First-principles data

At the rev-vdW-DF2 level, an ultrathin sheet of ClCrP (remark: doubtful) shows an electron affinity of 5.70 eV.

According to HSE06@PBE, a sheet of InS (two layers, parallel, S over S) has an electron affinity of 4.39 eV.

According to PBE+D3(BJ), an ultrathin sheet of BiSbSeTe2 (remark: doubtful) has an electron affinity of 4.33 eV.

According to rev-vdW-DF2, an ultrathin sheet of zirconium disulfide (ZrS2) (bilayer, parallel stacking, S over S) has an electron affinity of 5.57 eV.